Crystal  Space group  System  Functional  Result
GaTeCl  Pnnm  -  PBE0@PBE  calculated smallest direct gap 3.633 eV
GaIn2Sb3  I-4m2, #119  (100) facet, 4.6 Å film  PBE  electron affinity 4.03 eV